{"formula": "InAlS3", "sg": "P61", "xc": "r2SCAN", "hole mass (in the ab plane) [m_e]": 7.9, "hole mass (along c) [m_e]": 1.8}
{"formula": "cadmium fluorosulfate (CdS₂O₆F₂)", "sg": "#147", "xc": "r2SCAN+rVV10", "hole mass (in the ab plane) [m_e]": 2.6}
{"formula": "C21H13ClO", "sg": "P-1", "xc": "r2SCAN+rVV10", "hole mass (at 16° from the normal to the bc plane) [m_e]": 3.2, "hole mass (at 16° from b) [m_e]": 8.9, "hole mass (at 4° from the normal to the ab plane) [m_e]": 36}
{"formula": "CH₈BN", "sg": "#62", "xc": "r2SCAN+rVV10", "hole mass (along b) [m_e]": 1.1, "hole mass (along c) [m_e]": 8.8, "hole mass (along a) [m_e]": 8.9}
{"formula": "CaV₄O₆", "sg": "#11", "xc": "r2SCAN+U", "hole mass (along b) [m_e]": 2.6, "hole mass (at 26° from c) [m_e]": 4.2}
{"formula": "AgIO₂F₂", "sg": "#63", "xc": "r2SCAN+rVV10", "hole mass (along b) [m_e]": 1.2, "hole mass (along c) [m_e]": 10, "hole mass (along a) [m_e]": 11}
{"formula": "Ba₂Ag₈Se₇", "sg": "#31", "xc": "r2SCAN", "hole mass (along c) [m_e]": 0.53, "hole mass (along b) [m_e]": 0.99, "hole mass (along a) [m_e]": 6.0}
{"formula": "BaBe₂H₆", "sg": "#15", "xc": "r2SCAN", "hole mass (at 22° from the normal to the ab plane) [m_e]": 0.85, "hole mass (along b) [m_e]": 2.5, "hole mass (along [10−1]) [m_e]": 2.9}
{"formula": "Cs2La2CeS6", "sg": "C2/m", "xc": "r2SCAN+rVV10", "hole mass (at 16° from a) [m_e]": 1.5, "hole mass (along b) [m_e]": 1.7, "hole mass (at 16° from the normal to the ab plane) [m_e]": 6.2}
{"formula": "Rb₂BeHfSe₄", "sg": "#70", "xc": "r2SCAN+rVV10", "hole mass (along a) [m_e]": 0.59, "hole mass (along b) [m_e]": 0.99, "hole mass (along c) [m_e]": 7.8}
{"formula": "C₁₄H₁₄Cl₂N₄O₄", "sg": "#14", "xc": "r2SCAN+rVV10", "hole mass (along b) [m_e]": 6.3, "hole mass (along c) [m_e]": 14}
{"formula": "Cs₂CeNp₂Se₆", "sg": "#12", "xc": "r2SCAN+rVV10", "hole mass (along a) [m_e]": 9.3, "hole mass (along b) [m_e]": 20}
{"formula": "warwickite MgGaO(BO₃)", "xc": "r2SCAN", "hole mass (along c) [m_e]": 1.1, "hole mass (along b) [m_e]": 4.0, "hole mass (along a) [m_e]": 32}
{"formula": "CaBi2MnO6", "sg": "R3", "xc": "r2SCAN+U", "hole mass (in the ab plane) [m_e]": 8.8, "hole mass (along c) [m_e]": 4.0}
{"formula": "Ba₃Mn₂TiO₉", "sg": "#194", "xc": "r2SCAN+U", "hole mass (in the ab plane) [m_e]": 1.9, "hole mass (along c) [m_e]": 2.6}
{"formula": "LiPdH2F8", "sg": "P-1", "xc": "r2SCAN+rVV10", "hole mass (at 6° from b) [m_e]": 4.0, "hole mass (at 12° from [101]) [m_e]": 16, "hole mass (at 16° from [10−1]) [m_e]": 19}
{"formula": "potassium uranate (K₂UO₄)", "sg": "#55", "xc": "r2SCAN", "hole mass (along c) [m_e]": 4.8, "hole mass (along b) [m_e]": 5.3, "hole mass (along a) [m_e]": 9.6}
{"formula": "C13H5F5O2", "sg": "P21", "xc": "r2SCAN+rVV10", "hole mass (along b) [m_e]": 3.4}
{"formula": "CdCr₂Se₃S", "sg": "#44", "xc": "r2SCAN", "hole mass (along a) [m_e]": 2.7, "hole mass (along b) [m_e]": 2.8, "hole mass (along c) [m_e]": 2.9}
{"formula": "CoGaAlO₄", "sg": "#91", "xc": "r2SCAN+U", "hole mass (in the ab plane) [m_e]": 2.8, "hole mass (along c) [m_e]": 3.0}
{"formula": "YAsTe", "sg": "#62", "xc": "r2SCAN+rVV10", "hole mass (along a) [m_e]": 0.23, "hole mass (along b) [m_e]": 0.35, "hole mass (along c) [m_e]": 0.92}
{"formula": "orthorhombic bismuth niobate", "xc": "r2SCAN", "hole mass (along a) [m_e]": 2.5, "hole mass (along b) [m_e]": 3.5, "hole mass (along c) [m_e]": 6.2}
{"formula": "Mg₅Se₄S", "sg": "#71", "xc": "r2SCAN", "hole mass (along a) [m_e]": 0.29, "hole mass (along b) [m_e]": 1.1, "hole mass (along c) [m_e]": 14}
{"formula": "Rb2AmCl6", "sg": "I4/m", "xc": "r2SCAN+rVV10", "hole mass (in the ab plane) [m_e]": 6.9, "hole mass (along c) [m_e]": 1.5}